First-principles data

r2SCAN+rVV10 run on Sn3Ge3Se5Te (P1), neutral Sn-on-Ge antisite (next to 6 Se), 36-atom cell, from the pure elements (remark: doubtful: it includes the strain energy of another functional's geometry) finished: formation energy E_f = -0.6 eV
rev-vdW-DF2 run on MoNi3 (Pm-3n), neutral Ni vacancy, 32-atom cell, Ni-rich (remark: doubtful: it includes the strain energy of another functional's geometry) finished: formation energy E_f = 1.5 eV
r2SCAN run on La2Au3GaAl4 intermetallic (P-4m2, no. 115), neutral missing La atom (V_La), 30-atom simulation cell, with respect to the elemental phases finished: formation energy E_f = 4.4 eV
r2SCAN run on Zn7S6Se (Imm2, no. 44), neutral missing Zn atom (V_Zn) (site 2 of 4), 28-atom simulation cell, with respect to the elemental phases finished: formation energy E_f = 4.6 eV
SevenNet-0 (machine-learned potential) run on MnFe6Ga6 intermetallic (Immm, no. 71), neutral missing Ga atom (V_Ga) (10-fold site), 26-atom simulation cell, with respect to the elemental phases finished: formation energy E_f = 1.1 eV
PBEsol run on Ca4LaSe5 (calcium lanthanum selenide) (I4/mmm, no. 139), neutral missing Se atom (V_Se) (next to 6 Ca), 30-atom simulation cell, with respect to the elemental phases finished: formation energy E_f = 4.6 eV
HSE06 run on Ta2W2SSe7 (Pm), neutral Se vacancy (site 7 of 7), 24-atom cell, from the pure elements (remark: doubtful: it includes the strain energy of another functional's geometry) finished: formation energy E_f = 3.2 eV
PET-OMat-S (machine-learned potential) run on Ca2LaAlN (calcium lanthanum aluminum nitride) (P4/mmm, no. 123), neutral missing Ca atom (V_Ca), 30-atom simulation cell, with respect to the elemental phases finished: formation energy E_f = 2.0 eV
LDA run on Zr4AlC2Sb (P-6m2), neutral Sb vacancy, 32-atom cell, from the pure elements (remark: doubtful: it includes the strain energy of another functional's geometry) finished: formation energy E_f = 2.3 eV
MACE-MPA-0 (machine-learned potential) run on TaMn4Ga (F-43m), neutral Ga-on-Mn antisite, 24-atom cell, from the pure elements finished: formation energy E_f = 0.3 eV
LDA run on Sc4CNO2 (I4/mmm, no. 139), neutral missing C atom (V_C), 40-atom simulation cell, with respect to the elemental phases (remark: doubtful: it includes the strain energy of another functional's geometry) finished: formation energy E_f = 1.3 eV
HSE06 run on AuCu4 intermetallic (C2/m, no. 12), neutral Au on the Cu site (Au_Cu), supercell size: 30 atoms, chemical potential limit: Au-rich (remark: doubtful: it includes the strain energy of another functional's geometry) finished: formation energy E_f = 0.2 eV